* orthorhombic ordered Cd₀.₇₅Mg₀.₁₂₅Zn₀.₁₂₅S₀.₇₅Se₀.₂₅ (Fmm2): HSE06 avg. distance from Mg to its 4 NNs 2.473 Å